MgRhIr<sub>2</sub> [No. 74] by r2SCAN -> resistivity–mean free path product along the worst axis 8.56 ×10⁻¹⁶ Ω m²
LiWPt<sub>6</sub> [No. 123] by r2SCAN -> resistivity–mean free path product along the worst axis 23.8 ×10⁻¹⁶ Ω m²
MgPt<sub>7</sub>Bi<sub>2</sub>P<sub>2</sub> [No. 139] by r2SCAN -> resistivity–mean free path product along the worst axis 26.8 ×10⁻¹⁶ Ω m²
Y<sub>5</sub>Cu<sub>2</sub>Te [No. 140] by r2SCAN -> resistivity–mean free path product along the worst axis 64.5 ×10⁻¹⁶ Ω m²
Ag2NiRhF8 [P2/m] by r2SCAN+U -> resistivity–mean free path product along the worst axis 591 ×10⁻¹⁶ Ω m², current spin polarization 100 %
Ca<sub>2</sub>Ir<sub>4</sub>Ga<sub>3</sub>Ge [No. 115] by r2SCAN -> resistivity–mean free path product along the worst axis 36.4 ×10⁻¹⁶ Ω m²
Ni<sub>8</sub>Ge<sub>2</sub>Si [No. 71] by r2SCAN -> resistivity–mean free path product along the worst axis 21.4 ×10⁻¹⁶ Ω m²
Y<sub>8</sub>Ge<sub>3</sub>BiTe<sub>4</sub> [No. 166] by r2SCAN+rVV10 -> resistivity–mean free path product along the worst axis 47.8 ×10⁻¹⁶ Ω m²
Hf<sub>2</sub>In<sub>3</sub> [No. 83] by r2SCAN -> resistivity–mean free path product along the worst axis 23.3 ×10⁻¹⁶ Ω m²
Ru<sub>5</sub>GaAl<sub>4</sub> [No. 123] by r2SCAN -> resistivity–mean free path product along the worst axis 6.99 ×10⁻¹⁶ Ω m²
Sr2Sn2N [P21/m] by r2SCAN+rVV10 -> resistivity–mean free path product along the worst axis 215 ×10⁻¹⁶ Ω m²
Tl<sub>3</sub>Pu<sub>2</sub>HfS<sub>6</sub> [No. 12] by r2SCAN+rVV10 -> resistivity–mean free path product along the worst axis 412 ×10⁻¹⁶ Ω m², current spin polarization 100 %
LaCuAs<sub>2</sub> [No. 139] by r2SCAN -> resistivity–mean free path product along the worst axis 439 ×10⁻¹⁶ Ω m²
Cu<sub>2</sub>Ag<sub>2</sub>Au<sub>5</sub> [No. 12] by r2SCAN -> resistivity–mean free path product along the worst axis 12.1 ×10⁻¹⁶ Ω m²
Ti<sub>5</sub>ZnIn<sub>2</sub> [No. 139] by r2SCAN -> resistivity–mean free path product along the worst axis 39.8 ×10⁻¹⁶ Ω m²
CaAg<sub>6</sub>Au<sub>6</sub> [No. 71] by r2SCAN -> resistivity–mean free path product along the worst axis 15.4 ×10⁻¹⁶ Ω m²